Computed values

transition-state theory on r²SCAN+rVV10 predicts that a single Zn adatom on Ge(100)-(2×1), with one H on each dimer atom (remark: this method missed its lab check on barriers) has an adatom hop rate per path along the second-easiest diffusion direction at 25 °C of 1.4e+09 s⁻¹, an adatom hop rate per path along the second-easiest diffusion direction at 100 °C of 7.1e+09 s⁻¹, an adatom hop rate per path along the second-easiest diffusion direction at 250 °C of 4.5e+10 s⁻¹ and an adatom hop rate per path along the second-easiest diffusion direction at 400 °C of 1.3e+11 s⁻¹.